Calculated properties

Ge1 S3 Sc5 Se2 (space group C2/m) / LDA / density of states within about 0.4 eV of the Fermi level: 0.238 states/eV per atom
V8 W5 (space group R-3m), neutral W vacancy (Vac<sub>W</sub>) (15-fold site), 52-atom simulation cell / r2SCAN+SOC / density of states within about 0.4 eV of the Fermi level: 0.930 states/eV per atom
Rh (rhodium) (space group Fm-3m), Sn on a lattice site (SnRh), 1 out of 27 / r²SCAN / density of states within about 0.4 eV of the Fermi level: 1.365 states/eV per atom
HfAu6In (space group C2/m), neutral Au-on-In antisite, 32-atom cell / HSE12 / density of states within about 0.4 eV of the Fermi level: 0.221 states/eV per atom
Co8 Fe1 Ni3 (space group P-31m) / r2SCAN+rVV10 / density of states within about 0.4 eV of the Fermi level: 0.777 states/eV per atom / spin polarisation near the Fermi level: -65.60 % / largest spin moment on one atom: 2.844 μB
Ag5 Sb1 Zn1 (space group P4/mmm), In atom occupying a Zn lattice site (InZn), with 25% indium / r²SCAN (remark: doubtful) / density of states within about 0.4 eV of the Fermi level: 0.329 states/eV per atom
Mo1 Ta2 W4 (space group R-3m), neutral W vacancy (VW) (next to 3 Mo, 4 Ta and 7 W), 28-atom simulation cell / SG4 / density of states within about 0.4 eV of the Fermi level: 0.554 states/eV per atom
Ni3Cu3Sn2 (space group Pmmm), Co substituting for Cu (next to 2 Cu, 6 Ni and 4 Sn), 1 in 12 / GGA-PBEsol / density of states within about 0.4 eV of the Fermi level: 0.577 states/eV per atom / spin polarisation near the Fermi level: -2.81 %
Pt2PdGe (space group Fmmm), neutral Ge-on-Pd antisite, 32-atom cell / r2SCAN+SOC / density of states within about 0.4 eV of the Fermi level: 0.396 states/eV per atom
Bi1 Ga1 Sr4 (space group C2/c) / GGA-PBEsol / density of states within about 0.4 eV of the Fermi level: 0.739 states/eV per atom
Cu2ZnPbTe4 (space group Fmm2) / HSE06 / density of states within about 0.4 eV of the Fermi level: 0.148 states/eV per atom
Ge4 Si5 Sn3 (space group Cm), neutral Si vacancy (VSi) (next to 1 Ge and 3 Sn), 24-atom simulation cell / r²SCAN / density of states within about 0.4 eV of the Fermi level: 0.183 states/eV per atom